{"compound": "Ni₁₀Al₂Se₃S", "space_group": "Amm2", "method": "r²SCAN+rVV10", "electronic density of states near the Fermi level (within about 0.4 eV) [states/eV per atom]": 0.513, "energy of mixing ΔE_mix (reference states: Ni₅AlSe₂ and Ni₅AlS₂, both in space group I4/mmm) [meV per atom]": -0.572}
{"compound": "platinum boride Pt₂B", "system": "(10-11) thin film, thickness ≈ 10 Å, Au substituted for the outermost Pt", "method": "MS1", "work function Φ [eV]": 5.19}
{"compound": "intermetallic TaCr₂", "space_group": "Fd-3m", "system": "Ta-site Mo (Mo_Ta), 1 of 8 replaced", "method": "r²SCAN", "ΔE_sub [eV]": 0.81}
{"compound": "intermetallic Ti₂Pt₂Pd", "space_group": "P4/mbm", "system": "neutral Pd monovacancy (V_Pd), supercell of 30 atoms", "method": "GGA-PBEsol", "electronic density of states near the Fermi level (within about 0.4 eV) [states/eV per atom]": 0.801}
{"compound": "Ruddlesden-Popper Sr3Fe2O6", "space_group": "I4/mmm", "method": "r²SCAN+rVV10", "remark": "not the ground state", "volume per atom [Å³/atom]": 13.6}
{"compound": "EuZnSbF", "system": "(100) thin film, ca. 8 Å thick", "method": "r²SCAN", "ionization potential (IP) [eV]": 2.92}
{"compound": "silver chromium bromide Ag₂CrBr₆", "space_group": "R-3", "system": "freestanding sheet, 1-layer-thick film", "method": "HSE", "total magnetic moment per atom [μB/atom]": 0.22}
{"compound": "Ru₂Pd₂SbAs", "space_group": "P-4m2", "method": "PET-OMAD-S (machine-learned potential)", "volume per atom [Å³/atom]": 16.9}
{"compound": "stannite-type copper zinc tin sulphide", "system": "Cu-site Hf (Hf_Cu), 1 of 10 replaced", "method": "AM05", "theoretical E_gap (HOMO-LUMO) [eV]": 0.000}
{"compound": "Fe8Co2Pd4CuNi", "space_group": "I4/mmm", "method": "MACE-MPA-0 (machine-learned potential)", "bulk elastic modulus [GPa]": 158}
{"compound": "intermetallic Ni₂MnGa (100)", "space_group": "I4/mmm", "system": "3.7 Å slab", "method": "MS0", "remark": "doubtful: it includes the strain energy of another functional's geometry", "surface energy per unit area [J/m²]": 1.95}
{"compound": "Mn2CoGa", "space_group": "F-43m", "system": "Ti substituting for Co, 25% Ti", "method": "LAK", "remark": "doubtful", "electronic density of states near the Fermi level (within about 0.4 eV) [states/eV per atom]": 0.636, "spin polarization near E_F [%]": -42.32, "total magnetization of the cell [Bohr magnetons]": 29.36, "max. atomic spin moment m_s [Bohr magnetons]": 3.607}
{"compound": "magnesium lead tin sulfide MgPb₃SnS₅", "space_group": "R3m", "system": "(11-20) face, 4.0 Å slab", "method": "HSE", "EA [eV]": 2.70}
{"compound": "intermetallic Ti₃Co₂Cu", "space_group": "P-3m1", "method": "SevenNet-l3i5 (machine-learned potential)", "single-crystal elastic constant C44 [GPa]": 24.20, "Poisson's ratio (Hill)": 0.416, "polycrystalline longitudinal elastic wave velocity v_l [km s⁻¹]": 5.065, "speed of sound (shear waves, polycrystal) [km s⁻¹]": 1.923, "Debye temperature from elastic constants [K]": 273.8}
{"compound": "Ba2SrPd4Bi3", "space_group": "C222", "system": "Pb substituting for Bi (5-fold site), 1 in 9", "method": "HSE", "ΔE_sub [eV]": 0.40}
{"compound": "La₂OSe₂ (100)", "space_group": "Cmc2₁", "system": "6.2 Å slab", "method": "r²SCAN+rVV10", "theoretical E_g (direct) [eV]": 2.092}